| formula | symmetry | case | functional | remark | result |
|---|---|---|---|---|---|
| fcc nickel | - | substitutional Fe impurity | DFT (PBEsol) | - | site-projected magnetic moment at the solute, μ_solute 2.6 μ_B; change in total magnetic moment due to the defect 1.9 μ_B |
| amorphous In-Ga-Zn oxide (In:Ga:Zn = 2:2:1) | - | In atom (neighbours O at 2.16, 2.17, 2.23, 2.25 and 2.34 Å; H at 1.84 Å; nearest metal Ga at 3.19 Å; 1.84 Å from the defect) at interstitial H (charge -1; as H on metal; nearest metals In at 1.8 Å, In at 1.9 Å, Ga at 2.7 Å, Ga at 3.2 Å and In at 3.4 Å) | HSE06 on r²SCAN geometries | such values missed their lab check, which had only other elements; a learned potential made the glass; usually not the lowest form at this charge; the sign means little, as η is near 1 | ¹¹⁵In quadrupolar coupling constant C_Q -186 MHz; η (EFG) 0.94 |
| Rh₂Y | Fd3̄m | geometry optimized at the r²SCAN level | r²SCAN + Boltzmann transport with a constant mean free path | this method missed its lab check | 295 K Hall concentration (unsigned, from the mean Hall coefficient) 2.69 ×10²² cm⁻³; Hall mobility per nanometre of carrier mean free path (T = 295 K) 1.42 cm²/Vs |
| reaction AlCpI* → AlI* + (Cp)* on Al-terminated γ-TiAl(110) | - | - | harmonic transition-state theory on RPBE//rev-vdW-DF2 | - | log₁₀ of the forward rate constant kf (s⁻¹) at 200 °C 8.5; log₁₀ of the forward rate constant kf (s⁻¹) at 300 °C 9.2; log₁₀ of the forward rate constant kf (s⁻¹) at 400 °C 9.7; base-10 logarithm of the per-site reverse rate constant in s⁻¹ at 300 °C and unit coverages 9.5 |
| bare Ru(0001) versus methylated amorphous SiO2 (a model of SiOCH), with 2.8 Si-CH3 and 1.4 OH per nm² | - | initial uptake of tricarbonyl(trimethylenemethane)ruthenium after the inhibitor 1-hexyne (100 Pa; a layer with a one-molecule gap in each cell wherever it stays), precursor at 10 Pa | transition-state theory on optB88-vdW//r²SCAN+rVV10 (no better than guessing on published processes) | r2SCAN+rVV10 missed its lab check on sticking probabilities; first steps on ideal surfaces, not a film's selectivity; one patch of a glass that a learned potential made; the slab may have a lower form; this approach missed its lab check on selectivity; uptake on Ru(0001) is rough; uptake on SiOCH may be too low | log10 uptake rate on Ru(0001) minus log10 uptake rate on SiOCH at 150 °C -23.6 |
| clean Si(001)-(2×1) with one As substituted at the closest like top-layer site that is not bonded to the reaction site | - | reaction SiH4(g) → SiH3* + H* (dissociative adsorption) at the two atoms of one dimer (bare Si and bare Si), 2.36 nm² surface cell | r²SCAN+rVV10 | this method missed its lab check on barriers | activation energy with respect to the adsorbed reactant 0.31 eV; relative energy of the transition state (zero = separated reactants) -0.13 eV; backward reaction barrier 2.19 eV; energetic span of the reaction path (largest rise from any state to a later one) 0.31 eV |
| diamond cubic silicon | - | complex of a substitutional S impurity and an O interstitial defect, charge +1, spin 1/2, about C1 symmetry, nucleus: S with 3 Si at 2.26 to 2.36 Å, part of the defect, 2.93 Å from the atom with the most spin | PBEsol on HSE06 geometries | the isotropic part lacks core polarization | ³³S hfcc a_iso 129 MHz; anisotropic ³³S hyperfine parameter b (A∥ = a + 2b) 0.85 MHz |
| pair of neutral Sr and Nb atoms in vacuum | - | lowest electronic state found, relative to the separated-atom limit | scalar-relativistic PBE0 | not checked against measurements | energy relative to the separated atoms at R = 0.7 Å 770.0 eV; energy relative to the separated atoms at R = 0.8 Å 485.5 eV; energy relative to the separated atoms at R = 0.9 Å 311.7 eV; energy relative to the separated atoms at R = 1 Å 201.5 eV; energy relative to the separated atoms at R = 1.1 Å 131.6 eV; energy relative to the separated atoms at R = 1.2 Å 86.12 eV |